Q: What does DFT-LDA give for Pb3Cd2S5 (C2/m)?
A: The hole mass (harmonic mean over directions) is 0.241 m_e.